## Co3NiSi8 in Pm-3m, #221
r2SCAN, at 300 K with vibrations results
volume at 300 K with vibrations by r2SCAN: 12.70 Å³ per atom

## Sr2CdP2 in Cmc21, #36
r2SCAN+rVV10, at 300 K with vibrations results
volume at 300 K with vibrations by r2SCAN: 27.07 Å³ per atom